Q: What does DFT (r2SCAN) give for tetragonal AgPbF4 (silver lead fluoride) [I4/mcm]?
A: The energy of formation is -1.96 eV/atom.